Mn3Ni2Pt3 (Immm, No. 71) by r2SCAN → formation energy from the elements -0.50 eV/atom